Computed values

When the reaction As(CH3)3(g) → As(CH3)2* + CH3* (dissociative adsorption; As(CH3)2 goes to the P atom and CH3 to the In atom) at two bonded surface atoms (bare In and bare P) on bare InP(110) (1.47 nm² cell) is calculated with r2SCAN+rVV10 (remark: charges from the smooth valence density), the Bader partial charge q of the P reaction center in the transition state is -0.85 e, the Bader partial charge q of the In reaction center in the transition state is 0.97 e, the Bader partial charge q of the As reaction center in the transition state is 0.84 e and the Bader partial charge q of the C reaction center in the transition state is -0.40 e.